First-principles data

| compound | space group | case | method | surface energy [J/m^2] |
|---|---|---|---|---|
| Cs8Rb3O4 | P-3m1 | (01-13) surface | r2SCAN+rVV10 | 0.1 |